First-principles data

Formula & Case & Method & Result \\
\hline
aqueous species VOF2(OH)(H2O)⁻ & trigonal bipyramidal, doublet & B3LYP-D4/C-PCM with 12 explicit outer waters & mean distance from vanadium to the coordinated fluorine atoms 1.890 Å; mean bond length ⟨V–O_oxo⟩ 1.631 Å; average V–O(hydroxide) bond length 1.882 Å; ⟨r(V–OH2)⟩ 2.066 Å; no. of H-bonds donated to outer H₂O 3; number of H-bonds accepted by the solute from the outer waters 7 \\
aqueous [VF3(H2O)3]⁺ & octahedral, doublet & B3LYP-D4/C-PCM with 12 explicit outer waters & mean distance from vanadium to the coordinated fluorine atoms 1.810 Å; ⟨r(V–OH2)⟩ 1.983 Å; no. of H-bonds donated to outer H₂O 6; number of H-bonds accepted by the solute from the outer waters 2 \\
aqueous species VF6⁻ & singlet state, octahedral geometry & B3LYP-D4/C-PCM with 12 explicit outer waters & mean distance from vanadium to the coordinated fluorine atoms 1.784 Å; no. of H-bonds donated to outer H₂O 0.00; number of H-bonds accepted by the solute from the outer waters 3 \\
aqueous species VF(OH)(H2O)4⁺ & triplet state, octahedral geometry & B3LYP-D4/C-PCM with 12 explicit outer waters & mean distance from vanadium to the coordinated fluorine atoms 1.880 Å; average V–O(hydroxide) bond length 1.904 Å; ⟨r(V–OH2)⟩ 2.098 Å; no. of H-bonds donated to outer H₂O 9; number of H-bonds accepted by the solute from the outer waters 4 \\
aqueous [VOF4(H2O)]⁻ & octahedral, singlet & B3LYP-D4/C-PCM with 12 explicit outer waters & mean distance from vanadium to the coordinated fluorine atoms 1.832 Å; mean bond length ⟨V–O_oxo⟩ 1.568 Å; ⟨r(V–OH2)⟩ 2.366 Å; no. of H-bonds donated to outer H₂O 2; number of H-bonds accepted by the solute from the outer waters 6 \\